DFT results

With GGA-PBEsol, we obtain for the solute In on the (111) surface of Cu (space group Fm-3m) (unreconstructed, with the A step (close-packed, with a square microfacet), on the vicinal (557) surface with terraces 12.4 Å wide, one In per 7.6 Å of step, with In in place of a top-layer Cu atom in the terrace's middle) a height above the unrelaxed terrace of 0.58 Å and a shortest In-Cu distance of 2.63 Å.

With GGA-PBEsol, we obtain for the solute Mo on the (0001) surface of Ru (space group P63/mmc) (unreconstructed, with the B step (close-packed, with a triangular microfacet), on the vicinal (01-19) surface with terraces 10.5 Å wide on average, between A and B steps in turn, one Mo per 8.1 Å of step, with Mo in place of a top-layer Ru atom in the terrace's middle) a height above the unrelaxed terrace of -0.04 Å and a shortest Mo-Ru distance of 2.56 Å.

With GGA-PBEsol, we obtain for gold as a solute on the (111) face of Ni (space group Fm3̄m) (unreconstructed, with the A step (close-packed, with a square microfacet), on the vicinal (557) surface with terraces 12.0 Å wide, one Au per 7.3 Å of step, with Au as an adatom on the terrace, in an fcc hollow) a height above the unrelaxed terrace of 1.99 Å and a shortest Au-Ni distance of 2.49 Å.